{"formula": "Ni2ZrSn", "sg": "Fm-3m", "xc": "r2SCAN+rVV10", "calculated density [g/cm³]": 8.94, "ΔE vs. competing phases [meV/atom]": 65, "cohesive energy (E_coh) [eV per atom]": 5.34, "density of states at the Fermi level [per eV per atom]": 0.50, "lab value": "density = 8.82 g/cm³ (MnCu2Al type (Heusler), X-ray density, X-ray powder diffraction)"}